Computed values

- bare anatase TiO2(101), surface O atom (bonded to 2 Ti, and to Al of the adsorbate; level with the adsorbate-free surface's top heavy atom) beside intact adsorbed AlCl3, coverage 0.86 per nm²: r2SCAN+rVV10 shortest bond length O-Ti 1.95 Å, longest bond length O-Ti 2.00 Å, bond length O-Al (to the adsorbate) 1.77 Å